monoclinic VSiO₃(001) surface in C2/c, 5.0 Å film; r²SCAN+D3(BJ)-ATM (remark: not the ground state); electron affinity χ 4.02 eV
tetragonal Sr₅Se₄Te(100) surface in I4/m, 5.0 Å film; DFT-PBEsol; electron affinity χ 2.08 eV
RhAsS in P213, (110) surface, 4.1 Å film; HSEsol; electron affinity χ 4.98 eV
α-ZrNCl in Pmmn, sheet, 3 layers; r²SCAN+D3(BJ); electron affinity χ 4.52 eV
trigonal CsCaInBr₆(112̄0) surface in P312, 14.4 Å film; r²SCAN+D4; electron affinity χ 4.18 eV
monoclinic Ba₂PtPd(010) surface in P2₁/m, 6.9 Å film; LAK; electron affinity χ 2.55 eV
monoclinic W₂Mo₃Se₁₀ in Cm, two-dimensional (2D) nanosheet, 2 layers; r²SCAN+rVV10 (remark: doubtful); electron affinity χ 3.91 eV
Ga3TeSeS, Al substituting for Ga (next to 1 Ga, 1 S and 2 Te) in a sheet, 16.7% Al; MVS (remark: doubtful); electron affinity χ 3.45 eV